Q: What does LAK on r2SCAN geometries give for an O atom (bonded to 1 In, 1 Ga and 2 Zn; 3.62 Å from the defect) at interstitial H (charge +1; as a hydroxyl; nearest metals Zn at 2.4 Å, Zn at 2.5 Å, In at 2.6 Å, In at 2.8 Å and Ga at 3.3 Å) in amorphous InGaZnO4 (cooled at 3 K/ps) (remark: such values missed their lab check; a learned potential made the glass)?
A: The quadrupole coupling C_Q of ¹⁷O is 2.93 MHz.

Q: What does harmonic transition-state theory on optB88-vdW//rev-vdW-DF2 give for the reaction Ru(acac)3* → Ru(CH3C(O)CHC(CH2)O)(acac)2* + H* on Ru(0001) precovered with 0.6 acac per nm² (1.59 nm² cell, acac: acetylacetonate) (remark: the same calculation in rev-vdW-DF2 missed its lab check on clean surfaces' barriers; any barrier to entering the layer is left out; may be too fast, as any rise to the separated fragments isn't counted)?
A: The log10 of the reaction probability per collision from the gas (300 °C, if the layer doesn't block it) is 0.0.

Task: estimate the HSE06//r2SCAN+rVV10 result for 4H-SiC(0001), with one H on each top Si atom, after adsorbing 1.0 HCl per nm² (0.98 nm² cell) (remark: a rebuilt layer, which a real surface needn't reach; on the hexagonally stacked one of this polytype's two terraces; r2SCAN+rVV10 missed its lab check on level shifts).
Answer: shift of the vacuum level from the unmodified surface (against the potential deep in the slab) 0.10 eV

Task: estimate the rev-vdW-DF2 on r2SCAN+rVV10 geometries result for the reaction Si-O + H2O → Si-OH + H-O of one molecule with one Si-O bond in borophosphosilicate glass with three B and two P to 14 Si (modelled as Si28B6P4O75) (at one 1.62 Å bond picked for a low transition state, with the attacked Si bonded to 4 O, and the leaving O to 2 Si at an angle of 144° to the bond) (remark: barely checked against measurements; the glass is a bond-switching model; probably about 0.2 eV too low, to judge by coupled cluster on molecules).
Answer: transition-state energy (relative to the free gas and the empty glass) 0.46 eV and activation barrier (from the molecule's lowest state beside the bond) 0.89 eV

Task: estimate the transition-state theory on r2SCAN+rVV10 result for the reaction Ru(tmm)(CO)3 → Ru(tmm)(CO)2* + CO (Ru(tmm)(CO)3 = tricarbonyl(trimethylenemethane)ruthenium) at a full inhibitor layer of tris(dimethylamino)(methyl)silane (bound by SiMe(NMe2)3 + H* → SiC5H15N2* + C2H7N; 0.7 per nm²) on methylated a-SiO2 slab modeling SiOCH, bearing 2.8 Si-CH3 groups and 1.4 OH groups per nm² (1.45 nm² cell, gas at 10 Pa) (remark: not checked against measurements; one patch of a glass that a learned potential made; the slab may have a lower form; with estimated vibrations).
Answer: log10 of the rate constant of desorption of the gaseous product in s⁻¹ (250 °C) 12.1 and log10 of the reaction probability per collision (250 °C) -19.0

Task: estimate the ωB97M-V with measured sublimation enthalpies result for the reaction RhH(PF3)4(g) + 1/4 CH3CH2OH(g) → Rh(s) + 4 PF3(g) + 1/2 CH4(g) + 1/4 H2O(g) (remark: this method missed its lab check).
Answer: reaction enthalpy at 298 K 1.07 eV

Task: estimate the optB88-vdW//rev-vdW-DF2 result for the reaction SiBr2N(CH3)2* → N(CH3)2* + SiBr2* on Si-terminated TiSi(210) (axes b < c < a) (remark: not checked against measurements).
Answer: reaction energy (each species adsorbed separately) 0.27 eV

Q: What does HSE06 on r2SCAN+rVV10 geometries give for a substrate-free ZrO2 film 2 cation layers thick, cut parallel to the (001) plane of the monoclinic P21/c crystal (in-plane lattice relaxed, with areas as cut, bare) (remark: not checked against measurements; the film left that phase as it relaxed, and what it became depends on the search; the k-mesh can miss a band edge)?
A: The ionisation energy (mean of both faces) is 9.36 eV, the electron affinity (mean of both faces) is 3.14 eV and the calculated band gap (counting any surface states) is 6.22 eV.

Task: estimate the LDA result for a 5-layer stack of WSe2 in AbA CaC AbA CaC AbA stacking (sites lettered from the bottom, anions in capitals) (remark: not checked against measurements).
Answer: valence band maximum relative to the vacuum above -5.099 eV and conduction band minimum relative to the vacuum above -4.117 eV

Task: estimate the optB88-vdW//rev-vdW-DF2 result for the reaction Al(N(CH3)2)2* → Al(N(CH3)2)* + N(CH3)2* on Al-terminated γ-TiAl(110) (remark: the same calculation in rev-vdW-DF2 missed its lab check).
Answer: activation barrier from the adsorbed reactant 1.15 eV

Q: What does r2SCAN-D4//ωB97X-D3(BJ) give for an intermediate of the gas-phase ligand exchange Ir(acac)(CO)2 + BH3 → IrH(CO)2 + BH2OC(CH3)(CHC(CH3)(O)) (singlet, with both the old and the new bonds; acac: acetylacetonate) (remark: not checked against measurements)?
A: The enthalpy at 298 K relative to the separated reactants is -64.2 kJ/mol.

Task: estimate the LAK ΔSCF on r2SCAN geometries result for an In atom (with a share of the trapped electrons; neighbours O at 2.15, 2.21, 2.24 and 2.35 Å; nearest metal Ga at 2.71 Å; 4.44 Å from the defect) at an O vacancy holding one H (charge -1; as H on metal; the missing O was bonded to 2 In and 2 Ga; nearest metals Ga at 1.8 Å, Ga at 2.2 Å, In at 2.3 Å, In at 2.3 Å and Ga at 3.4 Å) in amorphous In-Ga-Zn oxide (In:Ga:Zn = 4:1:1) (remark: not checked against measurements; a learned potential made the glass; the structure isn't a minimum in HSE06; it may ionize in a larger cell; metals trap two of the electrons, and in HSE06 such forms are almost never as stable as charge +1; without the cell's charged background, about 0.2 eV higher per unit of positive charge).
Answer: core-level In 3d binding-energy shift (relative to its element's mean in the defect-free film) -0.24 eV

Task: estimate the RPBE at r2SCAN's lattice result for aluminum-site phosphorus (P_Al) in α-Al2O3 [#167] (charge 0, C3 symmetry, atom: the defect's P, with 3 O as neighbours).
Answer: single-atom (Einstein) wavenumber (stiffest axis, with all other atoms held, 80-site cell, one k-point) 417 cm-1

Q: What does unimolecular rate theory on PBE0-D3(BJ) give for gaseous WF3 (10 Pa in 100 Pa of N2) (remark: the same calculation in ωB97M-V missed its lab check on main-group rates; spin-orbit coupling is treated only roughly; a ground state's spin is unsure)?
A: The log10 of an upper bound on the total one-step unimolecular decomposition rate in s⁻¹ (100 °C) is -61.3, the log10 of an upper bound on the total one-step unimolecular decomposition rate in s⁻¹ (200 °C) is -45.5, the log10 of an upper bound on the total one-step unimolecular decomposition rate in s⁻¹ (300 °C) is -35.3 and the log10 of an upper bound on the total one-step unimolecular decomposition rate in s⁻¹ (400 °C) is -28.2.

Task: estimate the HSE06 result for the F dopant at the O site of amorphous In-Zn-O with cation ratio In:Zn = 1:2 (at an O site originally bonded to Zn at 1.95 Å, In at 2.15 Å, In at 2.23 Å, Zn at 2.46 Å, In at 2.48 Å) (remark: a learned potential made the glass; not checked against measurements; one site in one model).
Answer: transition level below conduction band (+1/-1) -1.45 eV

Q: What does rev-vdW-DF2 on r2SCAN+rVV10 geometries give for the reaction Si-H + H2O → Si-OH + H2 of one molecule with one Si-H bond in a-SiCN:H with 21 at.% H (modeled as Si46N32C26H28) (at one 1.49 Å bond picked for a low transition state, with the attacked Si bonded to 1 H, 1 N and 2 C, and the leaving H to 1 Si) (remark: barely checked against measurements; the glass is a bond-switching model; other bonds change too; this glass's gap and easiest reactions may be those of defects; probably about 0.2 eV too low, to judge by coupled cluster on molecules)?
A: The transition-state energy (relative to the free gas and the empty glass) is 0.94 eV and the activation barrier (from the molecule's lowest state beside the bond) is 1.78 eV.

Q: What does ωB97M-V//PBE0-D3(BJ) give for the gas-phase reaction Cr(CO)5(thf) → Cr(CO)5 + THF (thf: tetrahydrofuran) (remark: this method missed its lab check)?
A: The bond dissociation enthalpy at 298 K is 96.3 kJ/mol, the Gibbs energy of reaction at 298 K and 1 bar is 47 kJ/mol, the Gibbs energy of reaction at 500 K and 1 bar is 11 kJ/mol and the Gibbs energy of reaction at 700 K and 1 bar is -24 kJ/mol.

Task: estimate the HSE06 on r2SCAN geometries result for bulk InP (F-43m) in which Be substitutes for 6.25% of the In (N_Be = 1.2×10²¹ cm⁻³) (periodic array of neutral dopants, at the undoped r2SCAN+rVV10 lattice, no spin-orbit coupling) (remark: not checked against measurements).
Answer: band velocity relative to the undoped band's (corrected for the array's band folding, at the Fermi surface) 0.97, spectral weight kept by the unfolded band (at the Fermi surface) 96 %, share of the band on Be (at the Fermi surface) 0.9 % and share of the band on the replaced atom before doping (at the Fermi surface) 1.6 %

Q: What does optB88-vdW//rev-vdW-DF2 give for CH2C(CH2)NH2 adsorbed on Al-terminated θ-CuAl2(001) (remark: the same calculation in rev-vdW-DF2 missed its lab check)?
A: The formation energy (against CH4(g), NH3(g) and H2(g)) is 2.07 eV.

Task: estimate the r2SCAN+rVV10 on r2SCAN geometries result for an extra Co atom in amorphous GeSe2 (mean over cells' lowest sites) (remark: not checked against measurements; a learned potential made the glass; the guest binds to a flaw of the glass in some cells; inside a band).
Answer: transition level above valence band (+2/+1) -0.03 eV and transition level above valence band (+1/0) -0.03 eV

Task: estimate the RPBE//rev-vdW-DF2 result for η-Mo4O11 (remark: not checked against measurements; has imaginary modes; its phonons are doubtful).
Answer: harmonic enthalpy of formation at 298 K (from solid Mo and O2 gas at 1 bar) -1.851 eV/atom

Q: What does PBEsol on r2SCAN+rVV10 geometries give for a SrTiO3-based perovskite alloy with 1 La on the Sr sublattice and 1 Al on the Ti sublattice per 4 formula units (lowest arrangement found, (001) film at 0% biaxial strain, space group P1, pseudocubic axes a ≤ b) (remark: not checked against measurements; for one orientation of the dopants)?
A: The mean Born effective charge of O along a is -2.90 e, the mean Born effective charge of O along b is -2.97 e and the mean Born effective charge of O along c is -2.97 e.

Task: estimate the r2SCAN result for Al-doped SiGe (F-43m, 7.3×10²⁰ cm⁻³, 3.12% of Si sites substituted) (ordered alloy, periodic array of neutral dopants, at the undoped r2SCAN lattice, no spin-orbit coupling) (remark: not checked against measurements).
Answer: energy of the conduction valley at L relative to the band edge (undoped host) 0.421 eV and change on doping in the energy of the conduction valley at L relative to the band edge 0.020 eV

Task: estimate the TASK on r2SCAN geometries result for indium-doped Si3Ge (P-4m2) containing 7.5×10²⁰ cm⁻³ of substitutional In_Si (2.08% of that sublattice) (ordered alloy, periodic array of neutral dopants, site beside 2 Si and 2 Ge, at the undoped r2SCAN lattice, site symmetry mm2, no spin-orbit coupling) (remark: not checked against measurements; another form is close in energy, and other methods may prefer it).
Answer: number of free holes per dopant 1

Q: What does LDA give for wurtzite-type GaN with indium substituted on 8.33% of the cation sites (stress-free, one quasi-random Ga44In4N48 cell, single domain) (remark: the same calculation in r2SCAN+rVV10 missed its lab check)?
A: The piezoelectric constant d33 is 3.1 pm/V, the piezoelectric constant d31 is -1.6 pm/V, the piezoelectric constant d15 is -3.7 pm/V and the piezoelectric constant d33,f of a clamped film (along c) is 2.21 pm/V.

Task: estimate the r2SCAN-D4//PBE0-D3(BJ) result for the gas-phase reaction WOBr4 + H2 → W(O)HBr3 + HBr (remark: not checked against measurements).
Answer: reaction enthalpy at 298 K 68.6 kJ/mol

Q: What does RPBE//rev-vdW-DF2 give for release of N,N'-dimethylacetamidinate from adsorbed Al(Me-amd)(CH3)2 as Me-amd*, leaving Al(CH3)2*, on Al/Co-terminated CoAl(110) (Me-amd: N,N'-dimethylacetamidinate) (remark: this method puts whole depositions too far uphill; a bond is so stretched that an adsorbate may be little more than its pieces)?
A: The reaction energy (each species adsorbed separately) is -0.20 eV.

Q: What does rev-vdW-DF2//r2SCAN+rVV10 give for the reaction H2O(g) → O(surface) + H2(g) on O-adsorbed Cu(110) (θ = 8.4 O/nm², initially adsorbate-free surface) (0.72 nm² cell) (remark: r2SCAN+rVV10 missed its lab check; a rebuilt layer, which a real surface needn't reach)?
A: The mean reaction energy (from zero up to this coverage) is 0.55 eV.

Q: What does optB88-vdW//r2SCAN+rVV10 give for the reaction Zr(NMe2)4 → C8H23N4Zr* + H* (by C-H scission, on the surface's metal atoms; Zr(NMe2)4 = tetrakis(dimethylamido)zirconium) at a full inhibitor layer of bis(dimethylamino)dimethylsilane (bound by SiMe2(NMe2)2 → SiC4H12N* + C2H6N*; 1.1 per nm²), less one molecule per cell, on bare TiN(100) (1.78 nm² cell) (remark: not checked against measurements; its electronic state is in doubt)?
A: The transition-state energy (relative to the separated reactants) is -1.63 eV, the activation barrier (from the adsorbed state) is 1.42 eV, the shift of the transition-state energy by the inhibitor (inhibited less uninhibited surface, each at its best site) is 0.36 eV and the reaction energy (from the separated reactants to the adsorbed products) is -2.39 eV.

Task: estimate the r2SCAN on r2SCAN+rVV10 geometries result for the reaction Al-O + NH3 → Al-NH2 + H-O of one molecule with one Al-O bond in Zr2Al2O7 glass (mean over 3 typical bonds) (remark: barely checked against measurements; a learned potential made the glass; probably about 0.2 eV too low, to judge by coupled cluster on molecules; the search is unsure in glasses with a metal; at some sites the attacked bond doesn't fully break; at some sites it includes a lasting rearrangement of the glass).
Answer: transition-state energy (relative to the free gas and the empty glass) 2.84 eV

Q: What does CCSD(T)//PBE0-D3(BJ) give for the gas-phase reaction HfCp2Me2 + H2O → HfCp2Me(OH) + CH4 (remark: not checked against measurements)?
A: The reaction enthalpy at 298 K is -159.4 kJ/mol.

Q: What does r2SCAN-D4//ωB97X-D3(BJ) give for gaseous SbI2⁻ (triplet, anion of: antimony diiodide) (remark: a ground state's spin is unsure)?
A: The electronic energy of the singlet relative to the triplet is 0.19 eV.